| Formula | Space group | System | Theory | Remark | Substitution energy E_sub [eV] |
|---|---|---|---|---|---|
| cubic platinum bismuth selenide (Pt3Bi2Se2) | #199 | point defect P_{Se}, substitution level 1/8 | TM | doubtful: it includes the strain energy of another functional's geometry | 0.4 |